Simulation summary

| formula | system | method | remark | ¹⁷O quadrupole coupling constant (C_Q) [MHz] | ηQ |
|---|---|---|---|---|---|
| melt-quenched amorphous InGaZnO₄ (quench rate 3 K/ps) | O atom (bonded to 1 In and 3 Ga; 3.57 Å from the defect) at an O vacancy holding two H (charge 0; as two H on metals; the missing O was bonded to 3 In and 1 Zn; nearest metals Zn at 1.9 Å, In at 2.2 Å, In at 2.2 Å, In at 2.3 Å and Ga at 3.1 Å) | r2SCAN meta-GGA | such values missed their lab check; a learned potential made the glass | -2.92 | 0.26 |